Calculated properties

An O vacancy holding one H (charge 0; as H on metal; the missing O was bonded to 2 In, 1 Ga and 1 Zn; nearest metals Ga at 1.8 Å, In at 2.0 Å, In at 2.5 Å, Zn at 2.6 Å and In at 3.2 Å) in low-density amorphous InGaZnO4 (5.53 g/cm³) was studied in HSE06 on r2SCAN geometries (remark: not checked against measurements; a learned potential made the glass; this form is never the stable one in HSE06), where its standard deviation of the complete electron paramagnetic resonance line shape from hyperfine coupling to indium, gallium and hydrogen nuclei equals 456.9 mT, its rms width of the whole ESR spectrum from In, Ga and H hyperfine coupling with the dominant nucleus omitted equals 11.8 mT and its normalized participation ratio of the spin density (~170-atom cell) equals 0.036.
Within r2SCAN meta-GGA, an O vacancy with one H 3.6 Å away (charge 0; as H on metal; the missing O was bonded to 1 In, 1 Ga and 2 Zn; the metals nearest to the vacant site are In at 2.0 Å, In at 2.0 Å, Zn at 2.1 Å, Ga at 2.6 Å and Zn at 3.3 Å) in amorphous InGaZnO_x (In/Ga/Zn molar ratio 1/1/2) (remark: not checked against measurements; a learned potential made the glass; it may ionize in a larger cell; this form is never the stable one in HSE06) is found to have a standard deviation of the complete electron paramagnetic resonance line shape from hyperfine coupling to indium, gallium and hydrogen nuclei of 247.5 mT, an rms width of the whole ESR spectrum from In, Ga and H hyperfine coupling with the dominant nucleus omitted of 142.5 mT and a normalized participation ratio of the spin density (~160-atom cell) of 0.094.